Calculated properties

InGaZnO4 in the amorphous state, H atom (neighbours In at 1.75 Å (which has 4 O), In at 2.45 Å (4 O); nearest O at 2.81 and 2.93 Å) at an O vacancy holding two H (charge 0; as two H on metals; the missing O was bonded to 2 In and 1 Zn; nearest metals In at 2.0 Å, In at 2.4 Å, Zn at 3.2 Å, Ga at 3.3 Å and Ga at 3.6 Å) | HSE06 on r2SCAN geometries (remark: such values missed their lab check, which had only other elements; a learned potential made the glass) | electric quadrupole coupling constant C_Q of the ²H nucleus 0.055 MHz | electric field gradient asymmetry parameter 0.22